DFT results

tetragonal P42/nmc Hf0.5Zr0.5O2 with Ba substituting 6.25% of the cation sites and charge-compensating vacancies on 3.12% of the O sites, in-plane lattice fixed to the polar phase's (111) plane at +2% biaxial strain, most stable orientation of this phase, one Hf15Zr15Ba2O62 special quasirandom structure; r2SCAN+rVV10 (remark: the tetragonal cell is distorted, and is tetragonal only on average); mean biaxial stress (tension positive): 4.9 GPa
tetragonal P42/nmc HfO2 with Er substituting 6.25% of the cation sites and charge-compensating vacancies on 1.56% of the O sites, in-plane lattice fixed to the polar phase's (001) plane at 0% biaxial strain, most stable orientation of this phase, one Hf30Er2O63 special quasirandom structure; r2SCAN+rVV10 (remark: the tetragonal cell is distorted, and is tetragonal only on average); mean biaxial stress (tension positive): 1.0 GPa